Calculated properties

Q: What does r2SCAN meta-GGA give for Mn on Ga's site in Ga3AlP4 (P-43m) (an ordered alloy)?
A: The Bader charge of the Mn atom in charge state +1 is 0.98 e, the Bader charge of the Mn atom in charge state 0 is 1.01 e and the Bader charge of the Mn atom in charge state -1 is 1.00 e.

Q: What does HSE06 ΔSCF give for a C atom (bonded to 4 Si at 1.81 to 1.90 Å; 2.6 Å from the defect's centre; 4.0 Å into the 4H-SiC from the interface at the Si face (0001) of 4H-SiC) at interstitial H (charge +1; 2.0 Å into the 4H-SiC from the interface at the Si face (0001) of 4H-SiC) in a stack of nitrided SiO2 on the polar faces of 4H-SiC (remark: atoms' shifts narrowly missed their lab check; one small model of the interface)?
A: The C 1s BE shift vs. the same atom without the defect is 0.72 eV.

Task: estimate the r2SCAN-D4/SMD//B3LYP-D4 result for the aqueous cleavage of the Si-O bond of Si(OH)3-OSiH3 (a cluster model of SiO2) by H3PO4 (6 further explicit waters, etchant at 1 mol/L, associative path) (remark: this method missed its lab check).
Answer: G(reactant complex) − G(separated reactants) at 25 °C 11.7 kJ mol⁻¹, free energy of the Si–O bond-forming transition state TS1 relative to the isolated reactants at 25 °C 52.3 kJ mol⁻¹, Gibbs free energy of the first intermediate (adduct) relative to the separated reactants at 25 °C 44.6 kJ mol⁻¹, relative Gibbs energy of TS3 (Si-O scission, 25 °C, separated reactants = 0) 67.4 kJ mol⁻¹ and ΔG(separated reactants → product complex) at 25 °C 26.7 kJ mol⁻¹

Task: estimate the rev-vdW-DF2//r2SCAN+rVV10 result for SiMe3(NMe2) adsorbed on α-cristobalite SiO2(101) with 4.9 OCH3 per nm² (coverage 0.61 per nm², reacted: split into SiC3H9 (on O) and C3H9N (with CH3 from the surface, unbound), 1 Si-N bond opened) (remark: not checked against measurements; other products may be lower).
Answer: reactive adsorption energy from the gas (negative if exothermic) -1.58 eV

Q: What does rev-vdW-DF2 give for a 6-atom Nb cluster on hydroxylated monoclinic HfO2(-111), with 2.3 terminal OH and 2.3 bridging OH per nm² (lowest form found, unreacted with the surface) (remark: the same calculation in r2SCAN+rVV10 missed its lab check; rests on an intact structure that is metastable against reacting with the surface)?
A: The Eb = [n E_adatom/slab − E_cluster/slab − (n − 1) E_slab]/n is 2.30 eV, the E_detach (one atom to an isolated adatom) is 2.67 eV, the energy per atom above the bulk-metal reference is 2.06 eV, the energy required to break up into separate 4- and 2-atom clusters on the surface is 3.05 eV and the energy required to break up into separate 3- and 3-atom clusters on the surface is 3.84 eV.

Task: estimate the HSE06 hybrid DFT result for near-interfacial Ga_i defect in an a-Al2O3/a-InGaZn4O7 stack (4.6 Å into the amorphous Al2O3 from interface 2, bonded to 4 O at charge +3, bonded to 1 O at charge +1) (remark: one site in one model; the defect moves or rebonds away from this site; its depth differs with its charge).
Answer: total spin magnetization in charge state +3 0.00 μ_B, length of the shortest bond formed by the Ga atom, with O, charge state +3 1.815 Å and IAO charge of the Ga atom, charge state +3 1.16 e

Q: What does rev-vdW-DF2 give for the band of the O-H stretch of OH bonded to Ga and In (one mode per cell) at the reacting site after the step O-SiH2(NHtBu)* + H2O → O-SiH2(OH)* + tBuNH2 (earlier: SiH2(NHtBu)2 binds at O-H and loses NHtBu as tBuNH2) on amorphous InGaZnO4 with 6.9 OH/nm² (1.2 nm² cell) (remark: not checked against measurements; one small patch, and a learned potential made the glass; the product may have lower forms)?
A: The integrated IR absorption intensity per cell, polarised along the surface normal is 17 km/mol.

Task: estimate the LAK on r2SCAN geometries result for Mn-doped ZnO (P63mc, 1.39% of Zn sites substituted, 5.9×10²⁰ cm⁻³) (periodic array of neutral dopants, at the undoped r2SCAN lattice, no spin-orbit coupling) (remark: not checked against measurements).
Answer: computed average energy of the second-lowest in-gap majority-spin Mn d state, referenced to the valence band maximum 0.83 eV, computed bottom of the second-lowest majority-spin Mn d level in the gap (above the valence band edge) 0.81 eV, computed top of the second-lowest majority-spin Mn d level in the gap (above the valence band edge) 0.85 eV, occupation of the second-lowest majority-spin Mn d level in the band gap 100 % and share on Mn of the second-lowest majority-spin Mn d level in the gap 67 %

Q: What does harmonic transition-state theory on r2SCAN+rVV10//rev-vdW-DF2 give for the reaction Si3H8* → SiH3SiH2* + SiH3* on Si-terminated tetragonal MoSi2(112) precovered with 3.6 (Cp) per nm² (1.65 nm² cell) (remark: the same calculation in rev-vdW-DF2 missed its lab check on clean surfaces' barriers; the barrier may be too high, as the path starts above the reactants' lowest state; the layer rearranges into a higher form than its reference, and a lower one may exist; the search may have missed a lower arrangement of the layer)?
A: The log10 of the rate constant of the forward reaction in s⁻¹ at 200 °C is -6.6, the log10 of the rate constant of the forward reaction in s⁻¹ at 300 °C is -3.5, the log10 of the rate constant of the forward reaction in s⁻¹ at 400 °C is -1.3 and the log10 of the unblocked reaction probability per gas-surface encounter at 300 °C (no blocking by the layer) is -17.1.

Q: What does HSE06-D3(BJ)//r2SCAN+rVV10 with a ωB97M-V cluster correction give for the etch step (*Ge)(*GeH)2Ge• + Cl2(g) → (*Ge)(*GeH)2GeCl + Cl(g) (the dangling bond taking Cl from Cl2) on Ge(110) surface with each topmost Ge atom bonded to one H atom (1.36 nm² cell) (remark: not checked against measurements; without the halogen atom's spin-orbit coupling)?
A: The adsorption energy of the pre-reaction complex (negative if exothermic) is -0.23 eV.

Task: estimate the PBEsol ΔSCF on r2SCAN+rVV10 geometries result for an F atom (bonded to Al of the surface; the lower in binding energy of 2 such) of reacted MoF6 (split into F4Mo (on Al and N) and 2 × F (on Al)) on bare AlN(10-10) (coverage 1.08 per nm²) (remark: not checked against measurements; other products may be lower).
Answer: F 1s core-level shift (CLS) from the line of F bound to Mo in gas-phase MoF6 -4.58 eV

Task: estimate the optB88-vdW//rev-vdW-DF2 result for SiH3Cl* → SiH2Cl* + H* on NiSi2(111), Si-terminated, 1.7 PF3 nm⁻² precoverage (1.15 nm² cell) (remark: the same calculation in rev-vdW-DF2 missed its lab check on clean surfaces' barriers; an adsorbed state may be short-lived).
Answer: Ea,rev (from separately adsorbed products) 1.59 eV

Q: What does optB88-vdW//rev-vdW-DF2 give for SiH4 adsorbed on a silicon-terminated Mo3Si(110) slab precovered with 17.7 fluorine atoms per nm² (1.35 nm² cell) (remark: the same calculation in rev-vdW-DF2 missed its lab check on clean surfaces; the surface itself rearranges; it may split as it lands; it binds differently on the clean surface)?
A: The ΔΔE_ads vs. clean surface (positive = weaker binding) is 0.98 eV.

Task: estimate the RPBE//rev-vdW-DF2 result for CH3CH2OH* dissociating to CH2CH2OH* + H* on Ru(0001) at 1.9 chd/nm² (1.59 nm² cell, chd: 1,3-cyclohexadiene) (remark: the clean surface's cell may differ in width).
Answer: change in apparent activation energy relative to the clean surface, both measured from the gas phase 0.52 eV

Q: What does r2SCAN meta-GGA give for a complex of a Hf-for-Ga substitution and the O self-interstitial in beta-gallium oxide (in its lowest form at each charge) (remark: the pair may not be bound; not checked against measurements)?
A: The (+2/+1) thermodynamic transition level above the valence band edge is 0.02 eV, the dε(+2/+1)/dP, referenced to the VBM is -3 meV/GPa and the pressure coefficient of the depth of the (+2/+1) charge transition level below the conduction band edge is 48 meV/GPa.

Task: estimate the binary-encounter-Bethe (BEB) theory on G0W0 levels//ωB97X-D3(BJ) result for gaseous V(OH)3 (name: trihydroxovanadium) (remark: not checked against measurements).
Answer: total electron impact ionisation cross-section at 70 eV 10.1 Å², total electron impact ionisation cross-section at 100 eV 10.3 Å², total electron impact ionisation cross-section at 200 eV 8.88 Å², total electron impact ionisation cross-section at 500 eV 5.59 Å² and total electron impact ionisation cross-section at 1000 eV 3.49 Å²

Q: What does PBEsol on rescaled r2SCAN geometries give for the V_Ti–C complex in titanium nitride (TiN) (Fm-3m) (C next to 1 N, host N displaced off the lattice sites, including the vacancy's formation, C taken from CH4 with release of H2, removed Ti referred to the pure element) (remark: not checked against measurements)?
A: The solution energy without ZPE correction is 9.40 eV and the energy of dissolution (r2SCAN ZPVE included) is 8.90 eV.

Task: estimate the DLPNO-CCSD(T)/CBS//B3LYP-D4 plus ωB97M-V/SMD solvation result for the splitting of the silicon model compound Si(OH)3-SiH2SiH3 at the Si-Si bond by HF in water (3 further explicit waters, etchant at 1 mol/L, associative path) (remark: this method missed its lab check).
Answer: G(reactant complex) − G(separated reactants) at 25 °C 22.6 kJ mol⁻¹, free energy of the Si–F bond-forming transition state TS1 relative to the isolated reactants at 25 °C 62.5 kJ mol⁻¹, Gibbs free energy of the first intermediate (adduct) relative to the separated reactants at 25 °C 43.2 kJ mol⁻¹, G(TS2) − G(separated reactants) for the Si–Si bond-breaking step at 25 °C 75.2 kJ mol⁻¹, ΔG of the second intermediate vs. separated reactants (bond broken, new group bound to the center, 25 °C) 54.9 kJ mol⁻¹ and ΔG‡ of TS3 (step with 2 H transfers) with respect to the separated reactants at 25 °C 59.2 kJ mol⁻¹

Task: estimate the r2SCAN+rVV10 result for the etch step (*Si)2(*SiH)Si• + BCl3(g) → (*Si)2(*SiH)SiCl + BCl2(g) (the dangling bond taking Cl from BCl3) on hydrogen-passivated Si(100)-2×1 surface with one hydrogen atom on each dimer atom (1.18 nm² cell).
Answer: change in the slab's outward dipole per simulation cell on going from the unreacted surface to the saddle point -0.37 e Å, net charge on the reacting Si atom at the transition state from Hirshfeld population analysis 0.09 e, net charge on the reacting B atom at the transition state from Hirshfeld population analysis 0.05 e, net charge on the reacting Cl atom at the transition state from Hirshfeld population analysis -0.02 e and change in outward dipole moment per cell after the reaction step and removal of any gaseous product, relative to the surface before the step -0.12 e Å

Task: estimate the LAK on r2SCAN geometries result for a Zn atom (bonded to 4 O; 3.90 Å from the defect) at interstitial H (charge -1; as a hydroxyl; nearest metals Zn at 2.4 Å, Ga at 2.6 Å, In at 2.7 Å, In at 2.8 Å and Ga at 3.0 Å) in amorphous indium gallium zinc oxide with an atomic ratio of In:Ga:Zn = 2:3:1 (remark: such values missed their lab check; a learned potential made the glass; it may ionize in a larger cell; metals trap two of the electrons, and in HSE06 such forms are almost never as stable as charge +1; the sign means little, as η is near 1).
Answer: C_Q (e²qQ/h) of ⁶⁷Zn 15.5 MHz

Task: estimate the ωB97M-V/SMD//B3LYP-D4 result for the second intermediate of the Si(OH)2F–OSi(OH)3 cluster (modelling SiO2) during acid hydrolysis of its Si–O bond with H3O⁺ in water (6 further explicit waters, etchant at 1 mol/L, associative path; at this point: adduct).
Answer: Wiberg bond index of the Si–O bond to the leaving group 0.39, net atomic charge of the silicon centre from intrinsic atomic orbitals 1.94 e and intrinsic atomic orbital (IAO) charge of the departing oxygen -0.87 e

Q: What does r2SCAN with HSE06 band edges give for a Ni interstitial defect in CuAu-I AlGaAs2 (an ordered alloy, in the growth that favours it most, with chemical potentials relative to the elements of -0.35 eV for Ni) (remark: a lower state may be missing; not checked against measurements)?
A: The defect formation energy at the valence band maximum (q = +2) is 1.61 eV, the defect formation energy at the valence band maximum (q = +1) is 1.37 eV, the defect formation energy at the valence band maximum (q = 0) is 1.81 eV, the defect formation energy at the valence band maximum (q = -1) is 4.11 eV, the defect formation energy at the valence band maximum (q = -2) is 5.96 eV and the ΔHf (EF = E_VBM + Eg/2) is 1.81 eV.

Task: estimate the r2SCAN meta-GGA result for wurtzite GaN with Mg on 12.5% of the cation sites and W on 4.17% of the cation sites (stress-free, one quasi-random Ga40Mg6W2N48 cell) (remark: not checked against measurements).
Answer: longitudinal wave velocity along the c axis at constant electric displacement 7.49 km/s

Task: estimate the HSE06 ΔSCF on r2SCAN geometries result for a complex of a K-for-Sn substitution and a H interstitial defect in tetragonal tin monoxide (charge 0, atom: K with 4 O at 2.60 to 2.79 Å, part of the defect) (remark: such values missed their lab check, which had only other elements).
Answer: ΔEB(K 2p) relative to K_Sn (q = -1) 0.48 eV

Q: What does r2SCAN meta-GGA give for Li on Ta's site in amorphous Ta4N (mean over sites) (remark: a learned potential made the glass)?
A: The Bader charge on the Li atom is 0.83 e, the volume assigned to lithium by Bader partitioning of the charge density is 3.0 Å^3, the magnetic moment of Li is 0 μ_B and the first-neighbour distance of the Li atom is 2.04 Å.

Task: estimate the r2SCAN meta-GGA result for a complex of a Hf-for-Al substitution and a vacancy on the O sublattice in alpha-alumina (charge -3, atom: Al with 3 O at 1.93 to 2.35 Å and 1 Hf at 2.51 Å, 1.3 Å from the defect).
Answer: Al Bader charge q (ground state) 1.52 e and Bader charge difference Δq of Al (defective minus pristine crystal) -0.99 e

Q: What does optB86b-vdW on r2SCAN geometries give for vacancy-assisted Be migration in titanium silicon carbide (Ti3SiC2) (P63/mmc) (on Si's site, paired with a vacancy of Si) (remark: not checked against measurements)?
A: The Eb(solute–vacancy), with Eb > 0 for attraction is -0.02 eV.

Task: estimate the PBEsol on HSE06 geometries result for a Ga-for-Si substitution in 3C-silicon carbide (3C polytype, charge 0, spin 1/2, about C3v symmetry, nucleus: C with 4 Si at 1.88 to 1.89 Å, 6.31 Å from the atom with the most spin, mean of 3 alike).
Answer: isotropic ¹³C hyperfine coupling constant 1.55 MHz, axial component b of the carbon-13 hyperfine tensor (A∥ = a + 2b) 1.68 MHz and local spin population from Voronoi analysis 0.015 electrons

Task: estimate the r2SCAN ΔSCF on r2SCAN+rVV10 geometries result for a Cl atom (bonded to Mo) of intact adsorbed MoO2Cl2 on bare diamond(100), with symmetric dimers (2×1) (coverage 0.99 per nm²) (remark: not checked against measurements; partly dissociated, with a bond stretched by over 18%).
Answer: Cl 2p3/2 core-level shift (CLS) from the line of Cl bound to Mo in gas-phase MoO2Cl2 -3.02 eV, initial-state contribution to the chlorine 2p3/2 chemical shift from chlorine bonded to molybdenum in MoO2Cl2 vapour -1.45 eV and final-state term of ΔBE(Cl 2p3/2) vs. gas-phase MoO2Cl2 (reference Cl bonded to Mo) -1.57 eV

Task: estimate the RPBE on r2SCAN+rVV10 geometries result for a capacitor stack at 0 V (film: wurtzite Al0.86B0.14N (0001), both electrodes: Ru (0001)) (8 cation planes thick, ordered alloy with zigzag chains of the rarer cation, hcp Ru strained to fit the film, single domain) (remark: not checked against measurements; an interface reacted).
Answer: electric field in the film perpendicular to the interfaces (positive in the polarisation direction) 3.7 MV/cm

Q: What does RPBE on r2SCAN geometries give for Zn on Ti's site in amorphous Ti35Al15N50 (mean over sites) (remark: not checked against measurements; a learned potential made the glass)?
A: The formation energy of the substitutional atom, bulk Zn and Ti references is 2.54 eV.

Task: estimate the PBEsol on HSE06 geometries result for a complex of an Al-for-Hf substitution and a F-for-O substitution in HZO (HfZrO4) (Pc) (polar orthorhombic phase, Hf and Zr in alternate (001) planes, charge -1, spin 1/2, on the O site with 2 Hf and 1 Zr at a mean 2.11 Å, about C1 symmetry).
Answer: total aluminum spin population 0.00 electrons, total fluorine spin population 0.01 electrons, total hafnium spin population 0.15 electrons, total oxygen spin population 0.31 electrons and total zirconium spin population 0.54 electrons